At the r2SCAN level, the (001) face of Rb₂Te₅ (C2/m) (d_slab = 5.1 Å) shows an electron affinity of 2.53 eV.

According to r2SCAN, Y₂Cr₂CSi₂ (C2/m) has a shortest interatomic contact of 1.903 Å.

According to HSEsol, the (10-11) surface of Co2Cu2Al (R-3m) (6.6 Å film) has a magnetization M of 0.68 μB/atom.

According to HSE06, the (100) face of IrCoNi₂Al₄ (I4mm) (d_slab = 10.0 Å) has a computed band gap of 0.00 eV.